Calculated properties

Calculations on Mg2VO4 in Fd-3m with vdW-DF-C09 yield a density of electronic states g(E) within roughly 0.4 eV on either side of the Fermi level of 0.368 states/eV per atom, a spin polarization near the Fermi level of 99.83 % and a maximum local spin moment of 0.939 μB.